With LC-ωPBE-D3(BJ)/SMD//B3LYP-D4, we obtain for the aqueous Hf(OH)<sub>3</sub>-OHf(OH)<sub>3</sub> + OH⁻ reaction (Hf–O cleavage, HfO<sub>2</sub> cluster model) (hydrolysis reaction, 6 additional explicit waters, etchant concentration 1 mol/L) (remark: this method missed its lab check; the metal has fewer neighbors than in many solids, so may react far more easily than its film; the metal may hold too few waters; ωB97M-V's barriers on metals are below measured ones; forms with a further bridge, which can be much lower, were left out) a Gibbs free energy barrier at 25 °C (largest rise from the reactants or any preceding minimum) of 53.3 kJ mol⁻¹ and a log10 of the Eyring rate constant per bond (s⁻¹) at 25 °C and 1 M etchant of 3.5. Calculations on Pd on Zr's site in monoclinic ZrO2 in P21/c (charge -1, spin 1/2, about C1 symmetry, nucleus: O with 2 Zr at 2.00 to 2.08 Å and 1 Pd at 2.24 Å, 2.24 Å from the atom with the most spin) with r2SCAN on HSE06 geometries yield a ¹⁷O NQCC of -2.95 MHz and a Voronoi spin population of the atom of 0.130 electrons.